Q: What does r2SCAN+rVV10 give for Bi5Au3Sb (space group P31m, #157)?
A: The main component V_zz of the EFG tensor at Au is 8.01 ×10²¹ V/m², the EFG asymmetry (Au) is 0.50, the magnitude of e²qQ/h at the Au site is 106 MHz and the highest NQR transition frequency for Au is 55.1 MHz.

Task: estimate the r2SCAN+rVV10 result for CuPN2(100) deposited on sodium antimonide (0001).
Answer: interface dipole potential 2.60 eV

Task: estimate the r2SCAN + spin-orbit coupling result for AuAsTeO6 (space group P-31c) (remark: The undoped crystal's own electrons and holes change the coefficient by 10 μV/K or more up to 10²¹ per cm³ at 300 K, up to 10²¹ at 600 K and up to 10²¹ at 900 K, and the second set's often at heavier doping and lower temperature too. Those values, of which some even have their sign reversed, hang on the overlap, and on giving electrons and holes the same relaxation time. r2SCAN can close a real gap).
Answer: Seebeck coefficient S_a of the undoped material at 300 K 6 uV/K, Seebeck coefficient S_a of the undoped material at 600 K -3 uV/K, Seebeck coefficient S_a of the undoped material at 900 K -15 uV/K and intrinsic c-axis thermopower at 900 K 25 uV/K

Task: estimate the r2SCAN meta-GGA result for La2CoAgGa (space group P21/m).
Answer: stiffness constant D in the magnon dispersion E = Dq² 614 meV Å² and exchange stiffness parameter 1.6 pJ/m

Q: What does r2SCAN+U give for V3Ba2O9 (space group P21, #4)?
A: The root mean square displacement (RMSD) of O along the crystallographic a axis at 298 K is 0.119 Å, the root-mean-square displacement of oxygen atoms along b at 298 K is 0.118 Å and the 298 K rms displacement ⟨u_c²⟩^(1/2) of oxygen atoms is 0.113 Å.

Q: What does r2SCAN meta-GGA give for the 197Au Mössbauer parameters of AuMgSrGe2 (space group I-4m2, #119)?
A: The quadrupole splitting (QS) at the Au site is -0.60 mm/s, the main component V_zz of the EFG tensor at Au is -5.63 ×10²¹ V/m² and the EFG asymmetry (Au) is 0.00.

Task: estimate the r2SCAN + spin-orbit coupling result for ZnRhNi3 (space group P21/m, #11).
Answer: magnetic anisotropy field H_K 1.6 T

Task: estimate the r2SCAN meta-GGA result for PbPt2Ce2 (space group P4/mbm, #127).
Answer: main component V_zz of the EFG tensor at Pt 29.6 ×10²¹ V/m², EFG asymmetry (Pt) 0.03 and EFG asymmetry (Pb) 0.14

Q: What does r2SCAN meta-GGA give for BaSrIrO4 (space group I4mm)?
A: The main component V_zz of the EFG tensor at Ir is -14.6 ×10²¹ V/m², the EFG asymmetry (Ir) is 0.00, the magnitude of e²qQ/h at the Ir site is 287 MHz and the highest NQR transition frequency for Ir is 144 MHz.

Task: estimate the HSE06 hybrid DFT result for holes in Y4Si2O7S3 (space group I41/amd, #141).
Answer: thermoelectric power at 900 K and a carrier density of 1e+21 cm⁻³ 152 uV/K

Task: estimate the r2SCAN meta-GGA result for the 197Au Mössbauer spectrum of La8AuSn2 (space group C2/m).
Answer: quadrupole splitting (QS) at the Au site -0.66 mm/s, main component V_zz of the EFG tensor at Au -6.18 ×10²¹ V/m² and EFG asymmetry (Au) 0.04

Q: What does r2SCAN with HSE06 band edges give for the point defect Ba_i in HfBa2O4 (space group I4/mmm, #139) (in the growth regime where the defect forms most readily)?
A: The E_form at the VBM (q = +2) is -2.95 eV and the E_form at the VBM (q = 0) is 6.02 eV.